Computed values

Formula & System & Method & Remark & Shortest bond length Co-Co [Å] & Longest bond length Co-Co [Å] & Bond length Co-Al (to the adsorbate) [Å] \\
\hline
clean Co(0001) & surface Co atom (bonded to 9 Co, and to Al of the adsorbate; 0.1 Å above the adsorbate-free surface's top heavy atom; one of 2 alike) beside intact adsorbed AlEt3, surface coverage 1.19 nm⁻² & r2SCAN+rVV10 & partly dissociated, with a bond stretched by over 18%; at best metastable, as a reacted form is lower & 2.45 & 2.54 & 2.50 \\